DFT results

r2SCAN gives the (001) surface of Ba4InO (I41/a) (4.5 Å film) an E$_{vac}$ − E$_F$ of 2.14 eV.
PBEsol predicts that Hf1 Mo1 O16 Zr6 (I222) has a computed band-gap energy of 0.00 eV.
HSE06 gives Re substituting for Mo (site 1 of 3) in WMo3S6Te2 (Pm) (1 in 6) a computed largest gap near E$_F$ of 0.577 eV and a computed occupied-unoccupied gap of 0.000 eV.
PET-OMat-S (machine-learned potential) predicts that scandium substituting for calcium in As4 Ca2 Nb1 Ni3 (C222) (sublattice concentration 1/6) has a substitution energy of 0.35 eV.
r2SCAN gives barium substituting for calcium in Ca1 O6 Sr2 Ta1 (P2$_1$/c) (sublattice concentration 1/4) a DOS within ~0.4 eV of E$_F$ of 0.799 states/eV per atom.
MS1 predicts that Mg2GePbP4 (I-4) has a computed band-gap energy of 1.37 eV.
r2SCAN gives Cu1 Fe3 Ni2 (C2) a DOS within ~0.4 eV of E$_F$ of 0.693 states/eV per atom, a spin polarisation of the electronic states near the Fermi level of -60.37 % and a largest local spin magnetic moment μ$_{spin}$ of 2.979 μB.
PET-OMat-S (machine-learned potential) gives Hf2PSeS (P1) (remark: doubtful: it includes the strain energy of another functional's geometry) a ΔH$_f$ of -1.39 eV per atom.
r2SCAN gives zinc substituting for mercury (next to 2 Se and 2 Te) in ordered Cd$_{0.6}$Hg$_{0.4}$Se$_{0.8}$Te$_{0.2}$ (P1) (sublattice concentration 1/6) a computed largest gap near E$_F$ of 0.328 eV and a computed occupied-unoccupied gap of 0.328 eV.
r2SCAN predicts that tellurium substituting for selenium in Pd1 Se1 Y2 (R-3m) (sublattice concentration 1/7) (remark: doubtful: the cells may differ in a second way, such as a distortion that only some of them made, so their differences needn't come from the stated change) has an average bond length at the dopant site (6 nearest neighbors) of 3.153 angstrom.
HSE03 gives Zr4FeCu3 (P4/mmm) a DOS within ~0.2 eV of E$_F$ of 0.586 states/eV per atom, a spin polarisation of the electronic states near the Fermi level of -14.71 % and a largest local spin magnetic moment μ$_{spin}$ of 2.133 μB.
HISS gives a neutral lithium-site vacancy in Br6 Li2 Pd1 (P-31m) (supercell of 27 atoms) a computed largest gap near E$_F$ of 1.712 eV, a total spin moment per cell of 1 μB and a largest local spin magnetic moment μ$_{spin}$ of 0.134 μB.